Simulation summary

## YSc2O4 (space group Cmcm)
DFT (r2SCAN) results
shear modulus: 102 GPa
Young's modulus: 257 GPa

## diyttrium carbide electride (space group R$\bar{3}$m, #166)
r²SCAN+D4 results
net moment: 0.10 μB per atom

## Bi1 In3 Te2 (space group I4/mmm, #139), pair: Bi Te
PET-MAD, in a cluster expansion on structures that the potential relaxed and DFT didn't results
share of antisites at 1000 K by a learned potential's cluster expansion: 66.7 %
ordering energy by a learned potential's cluster expansion: 12 meV per atom

## Ag8 F28 Ga4 Mg3 W1 (space group Pm, #6)
hybrid DFT (HSE06) results
calculated least direct gap: 1.07 eV

## Au4 Pt5 (space group P$\bar{3}$m1, #164), (0001) facet, slab: large
RPBE results
adsorption energy of OH by RPBE: 1.60 eV
adsorption energy of OOH by RPBE: 4.73 eV
adsorption energy of OH less that of OOH by RPBE: -3.134 eV

## Co1 Hf2 Si2 (space group C2/m, #12), dilute Zr solute
DFT (r2SCAN) results
heat of solution of Zr: -1.53 eV
heat of solution of Zr at saturation: -0.01 eV
change of volume by one atom of Zr: 1.4 Å³

## In3 Pt12 Ti1 (space group Im$\bar{3}$m, #229), (110) facet
DFT (r2SCAN) results
work function: 4.68 eV

## perovskite calcium tantalum oxynitride
hybrid DFT (HSE06) results
calculated band gap: 1.87 eV
experimental value: optical gap = 2.4 eV (powder, diffuse reflectance onset)

## bixbyite In2O3 (space group Ia-3), W on In's site
the study of a defect in HSE06 (with r²SCAN's lattice and size correction) results
defect's deepest level by HSE06, from the nearer band edge: 0.37 eV

## Nd1 Ni1 Ru1 (space group Imma, #74)
DFT (r2SCAN) results
bulk modulus: 139 GPa

## chalcopyrite BeSiAs2 (space group I-42d)
DFT (r2SCAN) results
density: 4.09 g/cm³
energy above competing phases: -116 meV/atom
cohesive energy: 3.84 eV/atom

## Li1 O8 Ta3 (space group P2, #3)
DFT (r2SCAN) results
density: 8.23 g/cm³
energy above competing phases: 20 meV/atom
cohesive energy: 7.03 eV/atom

## Mn1 Ni2 (space group I4$_{1}$/amd, #141), (100) facet
DFT (r2SCAN) results
work function: 4.36 eV

## Hf1 Mo1 Tc1 (space group Imma, #74), (121) facet
DFT (r2SCAN) results
work function: 4.07 eV

## Ba1 Bi1 La1 O6 Sr1 (space group P$\bar{1}$, #2), (001) facet
r²SCAN+rVV10 results
surface energy: 1.07 J/m²

## Hg1 Ru1 Ti4 (space group P4/mmm, #123)
DFT (r2SCAN) results
volume: 16.7 Å³ per atom